Calculated properties

Q: What does DFT-r2SCAN give for Pd3ScZr2 (P4/mmm, #123)?
A: The reflectance (450 nm) is 28 %, the reflectance (550 nm) is 54 %, the reflectance (633 nm) is 70 % and the reflectance (650 nm) is 71 %.

Q: What does r2SCAN+U give for Ag2Ni2O6Rh (C2/m, #12)?
A: The shear modulus is 27.1 GPa, the Young's modulus is 75.0 GPa, the Poisson ratio is 0.38, the density is 6.36 g/cm³, the hydrostatic bulk modulus is 103 GPa and the universal anisotropy index is 15.

Task: estimate the DFT-r2SCAN result for vlodavetsite (Ca2Al(SO4)2ClF2·4H2O).
Answer: mean Bader basin volume (Ca) 12.1 Å³, mean Bader basin volume (Al) 3.1 Å³, mean Bader basin volume (H) 1.7 Å³, mean Bader basin volume (S) 3.5 Å³, mean Bader basin volume (Cl) 33.2 Å³ and mean Bader basin volume (O) 16.5 Å³

Q: What does DFT-r2SCAN give for As2OSrTi2 (P4/mmm, #123)?
A: The volume is 19 Å³/atom.

Task: estimate the DFT-r2SCAN result for Ca2Pd2Zn15 (R-3m, #166).
Answer: states at the Fermi level 0.25 per eV per atom

Task: estimate the DFT-r2SCAN result for YIrSi (P4/nmm).
Answer: volume 19 Å³/atom

Q: What does DFT-HSE06 give for Co2CrO24P6V3 (P1, #1)?
A: The sizes of the largest moments within atomic spheres (Co) is 2.71 μB, the sizes of the largest moments within atomic spheres (Cr) is 2.41 μB and the sizes of the largest moments within atomic spheres (V) is 1.50 μB.

Q: What does DFT-r2SCAN give for wollastonite (CaSiO3) (P-1)?
A: The mean Bader charge (Ca) is 1.63 e, the mean Bader charge (Si) is 3.32 e and the mean Bader charge (O) is -1.65 e.